DFT results

We ran SevenNet-0 (machine-learned potential) on Li₂UTe₃ (No. 12) and found that its enthalpy of formation is -0.86 eV atom⁻¹.

We ran r2SCAN meta-GGA on CsLaSn2O6 (P4/mmm) (-1.5% uniaxial strain along [001]) and found that its volume per atom is 13.9 A^3/atom.